First-principles data

crystal & symmetry & system & method & lowest optical phonon frequency at Γ (imaginary shown as negative) [cm^-1] \\
\hline
TiTe & I41md & on the lattice of HfTe & r2SCAN & 96.03 \\